Task: estimate the LDA result for Ga5Al3TeSe7 in P3m1 (-2.25% biaxial strain in the (0001) plane) (remark: doubtful: the gap is so narrow that the bands may be inverted).
Answer: electron effective mass m* 0.55 mₑ

Q: What does PBEsol give for Al4SnSb2Se in I-42m?
A: The cell volume per atom is 28.0 Å3/atom.

Q: What does PBEsol give for RhNi7 in Fm-3m (remark: without LO-TO splitting)?
A: The highest phonon wavenumber at q = 0 (without LO–TO splitting) is 314 cm^-1.

Task: estimate the r²SCAN result for Ca2SF2 in P-3m1 (remark: doubtful).
Answer: harmonic average of the effective mass of holes over crystal directions 1.188 mₑ

Task: estimate the PBEsol result for CaV2In4 in I4/mmm (remark: not the ground state).
Answer: magnetic moment per atom 0.12 μ_B/atom

Task: estimate the SevenNet-0 (machine-learned potential) result for Sc4O in Cmce (remark: doubtful: it relaxed to a cell whose proportions differ from the given one's by over 8%).
Answer: ΔEf -1.26 eV/atom

Q: What does r²SCAN give for PtCo3Pd in Imm2 (on the lattice of FeCo3Pd)?
A: The electronic density of states near the Fermi level (within about 0.2 eV) is 0.816 states/eV per atom, the near-EF spin polarization is -68.99 % and the largest atomic spin magnetic moment is 1.986 Bohr magnetons.

Q: What does HSE06 give for Ti2Rh in I4/mmm?
A: The cell volume per atom is 15.1 Å3/atom.